Calculated properties

Task: estimate the DD-PBE0 on HSE06 geometries result for an O vacancy next to an Al vacancy in theta-aluminum oxide (charge 0, spin 1/2, on the Al site with 4 O at a mean 1.77 Å and the O site with 3 Al at a mean 1.83 Å, about Cs symmetry, nucleus: Al with 4 O at 1.75 to 1.81 Å, 3.13 Å from the atom with the most spin, mean of 2 alike) (remark: the isotropic part lacks core polarization).
Answer: ²⁷Al Fermi contact coupling A_iso -1.04 MHz and ²⁷Al dipolar hyperfine coupling b (A∥ = a_iso + 2b) 0.59 MHz

Task: estimate the HSE06 result for a N vacancy next to an Al vacancy in AlN (aluminum nitride) (charge +1, spin 1/2, about C1 symmetry, nucleus: Al with 4 N at 1.87 to 1.89 Å, 1.88 Å from the atom with the most spin) (remark: the isotropic part lacks core polarization).
Answer: ²⁷Al Fermi contact coupling A_iso -25.6 MHz and ²⁷Al dipolar hyperfine coupling b (A∥ = a_iso + 2b) 1.74 MHz